polar Pca2_1 Hf$_{0.5}$Zr$_{0.5}$O$_{2}$(111) slab between the (0001) faces of two ruthenium electrodes shorted together, 6 cation planes thick, ordered alloy, hcp Ru strained to fit the film, abrupt single-domain model, polarization counted from cubic fluorite, with Al in place of all the outermost cations and 1/2 O removed for each outermost cation at its top interface, at the top electrode by LDA on r2SCAN+rVV10 geometries (remark: the same calculation in r2SCAN+rVV10 missed its lab check; includes any change in the interface's bonding) => ferroelectric modulation of the electron barrier height (polarisation away from minus towards the electrode) 0.12 eV
polar Pca2_1 ZrO$_{2}$(111) slab between the (0001) faces of two titanium electrodes shorted together, 6 cation planes thick, hcp Ti strained to fit the film, single domain, polarization counted from cubic fluorite by PBEsol on r2SCAN+rVV10 geometries (remark: the same calculation in r2SCAN+rVV10 missed its lab check; the electrode is strained by up to 7.4%; an electrode reconstructed; an interface reacted; includes any change in the interface's bonding) => ferroelectric modulation of the electron barrier height (polarisation away from minus towards the electrode) -0.08 eV
metal-ferroelectric-metal stack of (111)-oriented Pca2_1 Hf$_{0.5}$Zr$_{0.5}$O$_{2}$ and Ir(111) electrodes at zero bias, 8 cation planes thick, ordered alloy, fcc Ir strained to fit the film, abrupt single-domain model, polarization counted from cubic fluorite by r2SCAN+rVV10 (remark: this method missed its lab check; includes any change in the interface's bonding) => ferroelectric modulation of the electron barrier height (polarisation away from minus towards the electrode) -0.14 eV, thick-film-scaled change in the interfacial barrier E$_{C}$ − E$_{F}$ on ferroelectric switching (P away from minus toward the electrode) -0.13 eV, effective interfacial screening length -0.018 Å
polar Pca2_1 Hf$_{0.5}$Zr$_{0.5}$O$_{2}$(001) slab between the (110) faces of two molybdenum electrodes shorted together, 8 cation planes thick, ordered alloy, bcc Mo strained to fit the film, abrupt single-domain model, polarization counted from cubic fluorite, with 1/2 O removed and 1/2 F added for each outermost cation at its top interface, at the bottom electrode by r2SCAN+rVV10 (remark: this method missed its lab check; includes any change in the interface's bonding) => ferroelectric modulation of the electron barrier height (polarisation away from minus towards the electrode) 0.23 eV, thick-film-scaled change in the interfacial barrier E$_{C}$ − E$_{F}$ on ferroelectric switching (P away from minus toward the electrode) 0.23 eV, effective interfacial screening length 0.018 Å
parallel-plate capacitor of wurtzite-type Al$_{0.67}$Sc$_{0.33}$N(0001) with both Pt(111) plates grounded, 8 cation planes thick, ordered alloy with zigzag chains of the rarer cation, fcc Pt strained to fit the film, abrupt single-domain model, with 1/3 N removed for each outermost cation at its top interface, at the top electrode by r2SCAN+rVV10 (remark: this method missed its lab check; includes any change in the interface's bonding) => ferroelectric modulation of the electron barrier height (polarisation away from minus towards the electrode) 1.31 eV, thick-film-scaled change in the interfacial barrier E$_{C}$ − E$_{F}$ on ferroelectric switching (P away from minus toward the electrode) 1.36 eV, effective interfacial screening length 0.057 Å
short-circuited CoSi$_{2}$/o-ZrO$_{2}$/CoSi$_{2}$ heterostructure (polar Pca2_1 phase, Co-terminated electrodes, all layers (001)-oriented), 8 cation planes thick, fluorite-type CoSi2 strained to fit the film, abrupt single-domain model, polarization counted from cubic fluorite by RPBE on r2SCAN+rVV10 geometries (remark: the same calculation in r2SCAN+rVV10 missed its lab check; includes any change in the interface's bonding) => ferroelectric modulation of the electron barrier height (polarisation away from minus towards the electrode) -1.04 eV
a shorted capacitor of tetragonal (P4mm) PbTiO3 (001) between SrO-ended SrRuO3(001) electrodes, 21 cation planes thick, ending in TiO2, cubic perovskite SrRuO3 strained to fit the film, abrupt single-domain model by LDA on r2SCAN+rVV10 geometries (remark: the same calculation in r2SCAN+rVV10 missed its lab check; sensitive to spin; carriers spilled into the film in r2SCAN+rVV10, so barriers and fields reflect a pinned band edge, not the interface; includes any change in the interface's bonding) => ferroelectric modulation of the electron barrier height (polarisation away from minus towards the electrode) 1.43 eV
a shorted capacitor of polar (Pca21) Hf0.5Zr0.5O2 (001) between Hf(0001) electrodes, 8 cation planes thick, ordered alloy, hcp Hf strained to fit the film, abrupt single-domain model, polarization counted from cubic fluorite by RPBE on r2SCAN+rVV10 geometries (remark: the same calculation in r2SCAN+rVV10 missed its lab check; the electrode is strained by up to 5.1%; includes any change in the interface's bonding) => ferroelectric modulation of the electron barrier height (polarisation away from minus towards the electrode) -0.38 eV